Computed values

| Compound | Symmetry | Method | Cell volume per atom [Å³ per atom] |
|---|---|---|---|
| tetragonal NaDyPb₆ | P4/mmm, No. 123 | DFT (r2SCAN) | 28.9 |